At the r²SCAN level, Mg2Ga8Al (P4/mmm) shows an imaginary part of the interband dielectric function at 3 eV of 9.4 and an imaginary part of the interband dielectric function at 5 eV of 2.1.
At the r2SCAN+rVV10 level, Cl6Cu2Ru (R-3) shows a plasma energy of 1.08 eV, an rms Fermi velocity ⟨v_F²⟩^(1/2) of 1.36 ×10⁵ m/s, a resistivity–mean free path product (ρλ) of 61.9 ×10⁻¹⁶ Ω m², a minimum plasma energy ħω_p of 0.56 eV, a maximum Drude plasma frequency of 1.26 eV and a figure of merit ρλ along the optimal transport axis of 46.7 ×10⁻¹⁶ Ω m².
At the r²SCAN level, NP2Sc6 (P2_1/c) shows a phosphorus electric field gradient (V_zz) of -2.56 ×10²¹ V/m², a quadrupole asymmetry parameter for phosphorus of 0.23, a nitrogen electric field gradient (V_zz) of -0.77 ×10²¹ V/m², a quadrupole asymmetry parameter for nitrogen of 0.24, a magnitude of the N quadrupole coupling constant of 0.380 MHz and a max. NQR freq. (N) of 0.308 MHz.
According to r²SCAN, Ga3GeIr2Sc2 (Cm) has a reflectivity (450 nm) of 46 %, a reflectivity (550 nm) of 48 %, a reflectivity (633 nm) of 56 % and a reflectivity (650 nm) of 57 %.
At the r²SCAN level, Zr3Fe4As4 (Pm) shows a logarithmic volume derivative of the magnetic moment of 0.96 and a bulk modulus (K) of 117 GPa.
At the r²SCAN level, Al4LaRu (Pmma) shows a reflectivity (450 nm) of 51 %, a reflectivity (550 nm) of 52 %, a reflectivity (633 nm) of 53 % and a reflectivity (650 nm) of 53 %.
At the r2SCAN+rVV10 shifted to the HSE06 gap level, (C2H10N2)Br2 (C2/m) shows a refractive index extrapolated to infinite wavelength of 1.68, an electronic dielectric constant of 2.83, a real refractive index (589 nm) of 1.71, a long-wavelength birefringence of 0.038, a birefringence at 589 nm of 0.042 and an Abbe number (ν_d) of 42.
At the r²SCAN level, Ca3F7 (C2/m) shows an elastic constant C11 of 134 GPa, an elastic constant C12 of 74.8 GPa, an elastic constant C13 of 35.5 GPa, an elastic constant C22 of 139 GPa, an elastic constant C23 of 56.2 GPa and an elastic constant C33 of 73.8 GPa.
At the r2SCAN+rVV10 level, C2H10CeCl3O3 (P-1) shows a B/G of 3.01, a longitudinal elastic wave velocity (v_l) of 3.52 km/s, a transverse wave speed c_T of 1.69 km/s, a mean sound velocity v_m of 1.90 km/s, a T_D of 250 K and a minimum lattice thermal conductivity of 0.75 W/m·K.
According to r2SCAN+rVV10, Br15Cs2LaO3Ta6 (P-31c) has a m_e* (DOS) of 3.8 m0, a conduction band effective density of states N_c at 300 K of 1.8e+20 cm^-3, an energy separation to the next conduction band of 0.00 eV, a hole eff. mass of 24 m0, a m_h* (DOS) of 14 m0 and a N_v at 300 K of 1.3e+21 cm^-3.
At the HSE06 level, BaCuFS (P4/nmm) shows a calculated band gap E_g of 2.76 eV. In experiments on it, the band gap is 3.2 eV (298 K, bulk sample, undoped).
At the r2SCAN+rVV10 level, C6H18Si2Te (C2/c) shows an average Bader charge of Si of 2.63 e, an average Bader charge of C of -0.81 e, an average Bader charge of H of 0.03 e and an average Bader charge of Te of -0.94 e.